DFT (r2SCAN) predicts that a pair made of substitutional lithium on the gallium site and substitutional phosphorus on the nitrogen site in wurtzite GaN (P63mc) (charge -2, C3v symmetry, local vibrational mode: the 2nd highest of 7, mostly of atoms other than the defect's Li, 2-fold degenerate) (remark: may lie within the host's longitudinal optical band) has a share of the mode's kinetic energy (on an N 1.99 Å from the defect's Li, the highest in share of 3 such) of 0.25, a share of the mode's kinetic energy (on an N 1.99 Å from the defect's Li, the 2nd highest in share of 3 such) of 0.23 and a share of the mode's kinetic energy (on an N 1.99 Å from the defect's Li, the 3rd highest in share of 3 such) of 0.21.

DFT (r2SCAN) predicts that a pair made of substitutional chlorine on the carbon site and an interstitial oxygen atom in 4H-SiC (4H polytype, charge 0, Cs symmetry, local vibrational mode: the only one found about its light atoms) has a share of the mode's kinetic energy (on the defect's O) of 0.45, a share of the mode's kinetic energy (on a nearby C, the higher in share of 2 such) of 0.21, a share of the mode's kinetic energy (on a nearby C, the lower in share of 2 such) of 0.21, a share of the mode's kinetic energy (on a Si 1.69 Å from the defect's O, the higher in share of 2 such) of 0.03, a share of the mode's kinetic energy (on a Si 1.69 Å from the defect's O, the lower in share of 2 such) of 0.03 and an angle of the motion from the c axis (for the defect's O) of 90 degrees.

DFT (r2SCAN) gives a pair made of an aluminum substitutional and an interstitial fluorine atom in alpha-Ge (at the measured lattice, charge -2, C3v symmetry, local vibrational mode: the 2nd highest of 2, 2-fold degenerate) a share of the mode's kinetic energy (on the defect's Al) of 0.78, a share of the mode's kinetic energy (on a Ge 2.44 Å from the defect's Al, the highest in share of 3 such) of 0.07, a share of the mode's kinetic energy (on a Ge 2.44 Å from the defect's Al, the 2nd highest in share of 3 such) of 0.07 and a share of the mode's kinetic energy (on a Ge 2.44 Å from the defect's Al, the 3rd highest in share of 3 such) of 0.07.

DFT (r2SCAN) gives C on As's site next to a vacancy of As in zinc-blende GaAs (F-43m) (charge 0, C1 symmetry, local vibrational mode: the 2nd highest of 3) a share of the mode's kinetic energy (on the defect's C) of 0.94, a share of the mode's kinetic energy (on a Ga 2.06 Å from the defect's C, the higher in share of 2 such) of 0.03, a share of the mode's kinetic energy (on a Ga 2.06 Å from the defect's C, the lower in share of 2 such) of 0.03 and an angle of the motion from a ⟨110⟩ direction (for the defect's C) of 5 degrees.

DFT (r2SCAN) gives a pair made of substitutional boron on the indium site and an interstitial hydrogen atom in zinc-blende InP (charge -1, C3v symmetry, local vibrational mode: the 7th highest of 7 found about its light atoms, 2-fold degenerate, in a phonon gap) (remark: the defect has a further local mode, which wasn't calculated) a share of the mode's kinetic energy (on a P 2.07 Å from the defect's B, the highest in share of 3 such) of 0.21, a share of the mode's kinetic energy (on a P 2.07 Å from the defect's B, the 2nd highest in share of 3 such) of 0.21, a share of the mode's kinetic energy (on a P 2.07 Å from the defect's B, the 3rd highest in share of 3 such) of 0.20 and a share of the mode's kinetic energy (on the defect's B) of 0.12.